First-principles data

Cu6AlSn [P-6m2] by LDA (remark: doubtful: it includes the strain energy of another functional's geometry) → mixing energy relative to Cu3Sn and Cu3Al in the P63/mmc structure 22.59 meV atom⁻¹